compound; system; theory; remark; result
amorphous oxide of In and Zn in the atomic ratio 1:5; 78 O atoms, pristine, quenched model 4; HSE06 on r²SCAN geometries; "such values missed their lab check; a learned potential made the glass"; "mean size of the quadrupole coupling C_Q of ¹⁷O (over all) 2.58 MHz; mean size of the quadrupole coupling C_Q of ¹⁷O (over the 4 bonded to 3 metals) 4.15 MHz; mean size of the quadrupole coupling C_Q of ¹⁷O (over the 72 bonded to 4 metals) 2.51 MHz"
amorphous oxide of In and Ga in the atomic ratio 1:5; 108 O atoms, pristine, quenched model 5; r2SCAN; "such values missed their lab check; a learned potential made the glass"; "mean size of the quadrupole coupling C_Q of ¹⁷O (over all) 4.86 MHz; mean size of the quadrupole coupling C_Q of ¹⁷O (over the 3 bonded to 2 metals) 5.13 MHz; mean size of the quadrupole coupling C_Q of ¹⁷O (over the 92 bonded to 3 metals) 5.13 MHz; mean size of the quadrupole coupling C_Q of ¹⁷O (over the 13 bonded to 4 metals) 2.94 MHz"
amorphous Ga2O3; defect-free; r²SCAN with semicore states; "such values missed their lab check; a learned potential made the glass"; "mean size of the quadrupole coupling C_Q of ¹⁷O (mean over 8 quenched samples) 5.15 MHz; mean size of the quadrupole coupling C_Q of ¹⁷O (lowest of 8 quenched samples) 5.00 MHz; mean size of the quadrupole coupling C_Q of ¹⁷O (highest of 8 quenched samples) 5.29 MHz; scatter (1σ) of the mean size of the quadrupole coupling C_Q of ¹⁷O (over 8 quenched samples) 0.09 MHz; mean size of the quadrupole coupling C_Q of ⁷¹Ga (mean over 8 quenched samples) 18.0 MHz; mean size of the quadrupole coupling C_Q of ⁷¹Ga (lowest of 8 quenched samples) 17.4 MHz"
amorphous In-Ga-Zn-O (In:Ga:Zn = 2:3:1); 102 O atoms, pristine, quenched model 3; r2SCAN; "such values missed their lab check; a learned potential made the glass"; "mean size of the quadrupole coupling C_Q of ¹⁷O (over all) 3.93 MHz; mean size of the quadrupole coupling C_Q of ¹⁷O (over the 62 bonded to 3 metals) 4.78 MHz; mean size of the quadrupole coupling C_Q of ¹⁷O (over the 39 bonded to 4 metals) 2.60 MHz"